Simulation summary

Within r2SCAN, tetragonal Na2AlH5 in P4/mmm (+3.6% equibiaxial strain in (110), other strain components zero) is found to have a mean electron mass of 0.45 electron masses. orthorhombic C3H5N3O8 in Cmc21 (under 4 GPa pressure) was studied in r2SCAN+D4 (remark: doubtful), where its mean electron mass equals 6.35 electron masses. Within r2SCAN, trigonal InAl3SbAs3 in P3m1 is found to have a mean electron mass of 0.12 electron masses. Within r2SCAN, monoclinic KAuCl4 in C2/c (in the RbAuCl4 lattice) (remark: doubtful: the result may have an error that comes from the set-up or the analysis) is found to have a mean electron mass of 8.15 electron masses. Within LDA, pyrite-type SiN2 (-1.2% equibiaxial strain in (001)) (remark: doubtful) is found to have a mean electron mass of 0.56 electron masses. Within HSE06, cubic ScSn2TaO6 in Fm-3m is found to have a mean electron mass of 0.26 electron masses. CaMnTeSO8 in P3m1 was studied in r2SCAN, where its mean electron mass equals 0.53 electron masses. cubic NaYCo4O8 in F-43m (-3% equibiaxial strain in (001)) was studied in r2SCAN (remark: doubtful), where its mean electron mass equals 1.26 electron masses. triclinic C48H20Cl4 in P-1 was studied in HSE06+D3(BJ), where its mean electron mass equals 4.57 electron masses. anticotunnite Li2O (+3% equibiaxial strain in (100)) was studied in PBEsol, where its mean electron mass equals 0.76 electron masses. monoclinic POF in P21 (ε_[001] = +3.6%, uniaxial) was studied in HSE06+D3 (remark: doubtful: the cell may not be fully relaxed), where its mean electron mass equals 1.39 electron masses. Within LDA, Hf4ZrS10 in C2/m (+4.5% shear strain between [010] and [001]) (remark: doubtful) is found to have a mean electron mass of 0.51 electron masses. Within rVV10, orthorhombic CSe2 in Cmce is found to have a mean electron mass of 1.02 electron masses. Within PBEsol, trigonal MgCdZn2Te4 in P3m1 is found to have a mean electron mass of 0.10 electron masses. Within r2SCAN+D3(BJ), monoclinic C2H4O2SSe in Pc (under 1.5 GPa pressure) is found to have a mean electron mass of 0.92 electron masses. orthorhombic V2MoO8 in Cmm2 (uniaxially strained by +1.5% along [100], zero transverse strain) was studied in PBEsol+U, where its mean electron mass equals 0.93 electron masses. monoclinic GaNbO4 in C2/m was studied in PBEsol, where its mean electron mass equals 1.72 electron masses. orthorhombic NaAu3ZrSe2S2 in Cmm2 was studied in r2SCAN, where its mean electron mass equals 0.12 electron masses. Within PBEsol+U, trigonal TlNiAlF6 in P312 (+3.6% equibiaxial strain in (0001)) is found to have a mean electron mass of 4.19 electron masses. HfZr2Se6 in P-31c (+2% biaxial strain in the (0001) plane, other dimensions held) was studied in rev-vdW-DF2, where its mean electron mass equals 0.52 electron masses. C4Cl6Ge2O4Ru in P21/c (at 4 GPa) was studied in optPBE-vdW, where its mean electron mass equals 6.06 electron masses. Within r2SCAN+rVV10, monoclinic W2SnS5Te in Cm is found to have a mean electron mass of 1.60 electron masses. cubic PbCa3O4 in Pm-3m was studied in r2SCAN, where its mean electron mass equals 0.72 electron masses. Within r2SCAN+D3(BJ), trigonal MgAl2HfO6 in P-3m1 is found to have a mean electron mass of 1.60 electron masses. orthorhombic CTe2 in Pbcn was studied in vdW-DF3-opt2 (remark: doubtful), where its mean electron mass equals 0.73 electron masses. orthorhombic Mg3P2O8 in Cmce (+2% equibiaxial strain in (001)) was studied in PBEsol, where its mean electron mass equals 0.43 electron masses. Within r2SCAN, Ba2CdSeO6 in Fm-3m is found to have a mean electron mass of 0.20 electron masses. rhombohedral WS2 ([1-100]–[11-20] shear strain: +4.5%) was studied in HSE06+D3 (remark: doubtful), where its mean electron mass equals 0.54 electron masses. rhombohedral InBN2 in R3m was studied in PBEsol, where its mean electron mass equals 0.17 electron masses. Within PBEsol, Sr3ZrTi2O9 in P-3m1 (on the lattice of Ba3ZrTi2O9) is found to have a mean electron mass of 0.61 electron masses. Within LAK, C6H8Cl2N2Ni in P2/c is found to have a mean electron mass of 2.16 electron masses. Within HSE06, rhombohedral Al6Si5 in R-3c (uniaxially strained by +2% along [0001], zero transverse strain) is found to have a mean electron mass of 0.23 electron masses.